Compound; Space group; Case; Functional; Remark; Effective mass of electrons [mₑ]
Sn3GeO8; Immm; +1.5% biaxial strain in the (100) plane; TPSS; -; 0.19
Ba4InNbO8; C2/m; -; GLLB-SC; doubtful; 2.11
tetragonal ordered Ge0.1Si0.9; I-4; -; GLLB-SC; doubtful; 0.27
rhombohedral PbSnAs2; R3m; -; DFT (r2SCAN); doubtful; 0.38
orthorhombic CsGaSeTe; Fmmm; -; DFT (PBE); doubtful; 0.47
monoclinic KH2PO3Te; Cm; ε_[010] = +1.2%, uniaxial; DFT (PBEsol); -; 0.59
SnSiO4; C2; -0.8% uniaxial strain along [010]; DFT (PBEsol); -; 0.63
GeSi3O8; P2/m; +2% biaxial strain in the (001) plane; DFT (PBEsol); -; 0.40
β-Ge3N4; -; +3% biaxial strain in (0001), no Poisson relaxation; DFT (PBEsol); -; 0.20
SnGeO4; Pnc2; -; rev-vdW-DF2; -; 0.18
monoclinic ordered MoTe0.5S1.5; Cm; -; PBE+D3(BJ); doubtful; 0.57
orthorhombic Ba3ZrTi2O9; Cmmm; +1.6% strain along [100], no Poisson relaxation; DFT (PBE); doubtful: the result may have an error that comes from the set-up or the analysis; 0.69
orthorhombic Mg3SeTe2; C222; -; DFT (PBE); -; 0.15
Ti3SnO8; C2/m; +1.2% biaxial strain in the (001) plane; GFN1-xTB (tight binding); -; 1.04
hexagonal MgIn2SiO6; P-6m2; -; PBE+D3(BJ); -; 0.20
monoclinic SnGe2O6; C2; (010) biaxial strain, ε = -2%; DFT (PBEsol); -; 0.37
rhombohedral CdSnO3; R32; -; DFT (PBEsol); -; 0.15
tetragonal ordered Sc0.5Al0.5YN2; P4mm; -; TPSS; doubtful: the gap is so narrow that the bands may be inverted; 0.20
In2S3; -; 2D form; DFT (PBEsol); -; 0.25
trigonal K2BiAsSnS6; P3; +3% biaxial strain in (0001), no Poisson relaxation; DFT (r2SCAN); -; 0.69
orthorhombic Li2BiNbO6; Amm2; -; DFT (PBE); doubtful; 0.65
monoclinic ordered Si2.5Ge0.5N4; Cc; (001) biaxial strain, ε = +2%; DFT (r2SCAN); -; 0.47
trigonal ordered W0.5Mo0.5SSe; P3m1; ε_[11-20] = +2%, uniaxial; PBE+D3(BJ); doubtful; 0.56
tetragonal ZnCr2O4; I41/amd; -; DFT (PBEsol); -; 0.90
monoclinic Sb2S3; C2/m; -; PBE+D3(BJ); -; 0.24
tetragonal Li2MnF6; P42/mnm; (001) biaxial strain, ε = -1.6%; RPBE; doubtful; 7.60
monoclinic ordered Sc0.75Ga0.25N; C2/m; at the lattice parameters of Sc3InN4; DFT (PBE); -; 0.36
orthorhombic CrNbO4; Cmcm; -; DFT (r2SCAN); not the ground state; 0.84
orthorhombic ordered In0.5Al0.5P0.5As0.5; Pmm2; applied [100]–[001] shear of +1.5%; rSCAN; -; 0.31
trigonal ordered Mg2Sn0.5Si0.5O4; P3m1; -; revTPSS; -; 0.41
monoclinic ordered MgSn0.5Ge0.5N2; Pc; (100) biaxial strain, ε = +0.75%; DFT (PBE); -; 0.19
monoclinic CuBiBr2I2; P2/m; pressurized to 6 GPa; LDA (VWN); -; 0.33